Q: What does r2SCAN give for SrGaGe (P63/mmc)?
A: The incompressibility is 51 GPa.

Q: What does r2SCAN give for IrO$_{12}$Sb$_{6}$ (#148)?
A: The incompressibility is 24 GPa.

Task: estimate the r2SCAN result for CrLiN$_{4}$Ti$_{2}$ (#74).
Answer: incompressibility 228 GPa

Task: estimate the r2SCAN+rVV10 result for La$_{2}$Sn$_{5}$ (#65).
Answer: incompressibility 58 GPa

Q: What does r2SCAN give for Rh$_{5}$W (#65)?
A: The incompressibility is 290 GPa.

Task: estimate the r2SCAN+rVV10 result for PaScTc2 (Fm-3m).
Answer: incompressibility 170 GPa

Q: What does r2SCAN+rVV10 give for Ge$_{3}$STe$_{2}$ (#156)?
A: The incompressibility is 39 GPa.

Q: What does r2SCAN+rVV10 give for Sc6IrO12 (R-3)?
A: The incompressibility is 182 GPa.